First-principles data

Task: estimate the LAK on r²SCAN geometries result for GaP:Be (F-43m, N_Be = 7.7×10²⁰ cm⁻³, 3.12% of Ga sites) (periodic neutral impurities, r2SCAN lattice of the undoped host, spin-orbit coupling neglected) (remark: not checked against measurements).
Answer: hole–dopant coupling strength (RMS matrix element × cell volume, Δk = 0.58 Å⁻¹, 0.27 eV from the VBM) 22 eV Å³

Q: What does HSE06 on r²SCAN geometries give for ZnTe:Na (F-43m, [Na] = 1.1×10²¹ cm⁻³, 6.25% of the Zn sublattice) (neutral dopants in a periodic supercell, lattice constants fixed at the undoped r2SCAN+rVV10 values, without SOC) (remark: not checked against measurements)?
A: The hole–dopant coupling strength (RMS matrix element × cell volume, Δk = 0.73 Å⁻¹, 0.23 eV from the VBM) is 65 eV Å³.

Q: What does r²SCAN on r²SCAN+rVV10 geometries give for 2H-phase MoS$_{2}$ (P63/mmc) with 12.5% substitution of Ti for Mo (dopant density 2.3×10²¹ cm⁻³) (ordered uncharged dopants in a bulk layered crystal, r2SCAN+rVV10-optimized lattice of the undoped material, spin-orbit effects ignored) (remark: not checked against measurements)?
A: The hole–dopant coupling strength (RMS matrix element × cell volume, Δk = 1.14 Å⁻¹, 0.90 eV from the VBM) is 86 eV Å³.

Q: What does HSE06 on r²SCAN geometries give for AlAs:Si (F-43m, N_Si = 6.8×10²⁰ cm⁻³, 3.12% of As sites) (periodic neutral impurities, r2SCAN lattice of the undoped host, spin-orbit coupling neglected) (remark: not checked against measurements)?
A: The hole–dopant coupling strength (RMS matrix element × cell volume, Δk = 0.55 Å⁻¹, 0.17 eV from the VBM) is 100 eV Å³.

Q: What does r2SCAN give for CdTe:Li (F-43m, N_Li = 4.5×10²⁰ cm⁻³, 3.12% of Cd sites) (neutral dopants in a periodic supercell, lattice constants fixed at the undoped r2SCAN+rVV10 values, without SOC) (remark: not checked against measurements)?
A: The hole–dopant coupling strength (RMS matrix element × cell volume, Δk = 0.48 Å⁻¹, 0.18 eV from the VBM) is 20 eV Å³.

Q: What does r2SCAN give for SiGe:Be (F-43m, [Be] = 1.5×10²¹ cm⁻³, 6.25% of the Ge sublattice) (ordered alloy, neutral dopants in a periodic supercell, undoped r2SCAN lattice parameters, without SOC) (remark: not checked against measurements)?
A: The hole–dopant coupling strength (RMS matrix element × cell volume, Δk = 0.80 Å⁻¹, 0.36 eV from the VBM) is 100 eV Å³.